compound	system	theory	remark	result
H-terminated Ge(001)-(2×1)	reaction Si2H6(g) + H* → Si2H5* + H2(g) (exchange with a surface group; the molecule's Si atom gives one of its own H atoms to the leaving group, and takes the surface's) at a surface Ge atom, 2.56 nm² supercell	transition-state theory on ωB97M-V//r2SCAN+rVV10 with a CCSD(T) cluster correction	not checked against measurements	log10 of the rate of crossing the barrier in s⁻¹ (from the gas at 1 Torr, per free site, 300 °C) -13.5; log10 of the rate of crossing the barrier in s⁻¹ (from the gas at 1 Torr, per free site, 400 °C) -10.9; log10 of the rate of crossing the barrier in s⁻¹ (from the gas at 1 Torr, per free site, 500 °C) -9.0; log10 of the rate constant of crossing the barrier in s⁻¹ (from the adsorbed state, 300 °C) -6.8; log10 of the rate constant of crossing the barrier in s⁻¹ (from the adsorbed state, 400 °C) -3.7; log10 of the rate constant of crossing the barrier in s⁻¹ (from the adsorbed state, 500 °C) -1.4
a-SiO<sub>2</sub> (4.1 F/nm²)	etch step (*O)2SiF2 + ClF3(g) → (*O)SiF3 + *OClF2 (ClF3 breaking the Si-O back bond; once the site has reacted with 1 HF), central Si with r(Si–F) = 1.56, 1.57 Å and r(Si–O) = 1.60, 1.60 Å before reaction, scissile bond 1.60 Å, A<sub>cell</sub> = 1.45 nm²	transition-state theory on HSE06-D3(BJ)//r2SCAN+rVV10 with a ωB97M-V cluster correction	r2SCAN+rVV10 missed its lab check on barriers; a lower path may exist; one patch of a glass that a learned potential made; one site of one small amorphous model; the surface is metastable, as it has a lower form	log10 of the rate of crossing the barrier in s⁻¹ (from the gas at 1 Torr, per free site, 25 °C) -9.3; log10 of the rate of crossing the barrier in s⁻¹ (from the gas at 1 Torr, per free site, 250 °C) -5.2; log10 of the rate of crossing the barrier in s⁻¹ (from the gas at 1 Torr, per free site, 600 °C) -2.8; log10 of the rate constant of crossing the barrier in s⁻¹ (from the adsorbed state, 25 °C) -2.1; log10 of the rate constant of crossing the barrier in s⁻¹ (from the adsorbed state, 250 °C) 3.7; log10 of the rate constant of crossing the barrier in s⁻¹ (from the adsorbed state, 600 °C) 6.7
β-ZrF4(100)	ligand transfer F* + SOCl2 → Cl* + SOFCl, which hands Cl to a top Zr atom (originally bonded to 6 F), 1.54 nm² cell	transition-state theory on ωB97M-V//r2SCAN+rVV10	r2SCAN+rVV10 missed its lab check on barriers; a higher saddle may lie on the way; a lower path may exist	log10 of the rate of crossing the barrier in s⁻¹ (from the gas at 1 Torr, per free site, 250 °C) -2.4; log10 of the rate of crossing the barrier in s⁻¹ (from the gas at 1 Torr, per free site, 350 °C) -2.0; log10 of the rate constant of crossing the barrier in s⁻¹ (from the adsorbed state, 150 °C) -3.7; log10 of the rate constant of crossing the barrier in s⁻¹ (from the adsorbed state, 250 °C) -0.6; log10 of the rate constant of crossing the barrier in s⁻¹ (from the adsorbed state, 350 °C) 1.6
Si(111), with one CH3 on each top Si atom	etch step (*Si)3Si(CH3) + HCl(g) → (*Si)3SiCl + CH4(g) (HCl replacing CH3), 1.15 nm² cell	transition-state theory on HSE06-D3(BJ)//r2SCAN+rVV10 with a ωB97M-V cluster correction	r2SCAN+rVV10 missed its lab check on barriers; a lower path may exist	log10 of the rate of crossing the barrier in s⁻¹ (from the gas at 1 Torr, per free site, 25 °C) -32.5; log10 of the rate of crossing the barrier in s⁻¹ (from the gas at 1 Torr, per free site, 250 °C) -16.9; log10 of the rate of crossing the barrier in s⁻¹ (from the gas at 1 Torr, per free site, 600 °C) -8.6; log10 of the rate constant of crossing the barrier in s⁻¹ (from the adsorbed state, 25 °C) -25.4
AlN(0001)-2x2 (clean, with Al adatoms)	reaction AsH3(g) → AsH2* + H* (dissociative adsorption; AsH2 goes to the Al rest atom and H to the Al adatom) at an adatom and the nearest rest atom (bare Al and bare Al), cell area 1.00 nm²	transition-state theory on r2SCAN+rVV10	this method missed its lab check on barriers; one fragment hasn't reached its own site	log10 of the rate of crossing the barrier in s⁻¹ (from the gas at 1 Torr, per free site, 1350 °C) 4.4; log10 of the rate of crossing the barrier in s⁻¹ (from the gas at 1 Torr, per free site, 1600 °C) 4.2; log10 of the rate constant of crossing the barrier in s⁻¹ (from the adsorbed state, 1100 °C) 11.5; log10 of the rate constant of crossing the barrier in s⁻¹ (from the adsorbed state, 1350 °C) 11.8; log10 of the rate constant of crossing the barrier in s⁻¹ (from the adsorbed state, 1600 °C) 12.0